DFT results

Formula & Symmetry & Functional & Remark & Formation energy [eV atom⁻¹] \\
\hline
MgZn5O6 & P3m1 & revPBE+D3(BJ) & - & -1.6 \\
CuIn5Se8 & F-43m & optB88-vdW & - & -0.5 \\
ZrPbH3 & Cmcm & DFT-PBEsol & doubtful: it includes the strain energy of another functional's geometry & -0.2 \\
Cd2BeSe3 & P3m1 & DFT (LDA) & - & -0.5 \\
tin(IV) nitride & P31c & RPBE & doubtful: it includes the strain energy of another functional's geometry & 0.5 \\
Hg4CdSeTe4 & R3m & r2SCAN+D3(BJ) & - & -0.2 \\
La2TiFeO6 & R-3 & DFT-PBEsol & - & -3.0 \\
BaSrPb2O6 & Cmmm & SevenNet-0 (machine-learned potential) & - & -1.7 \\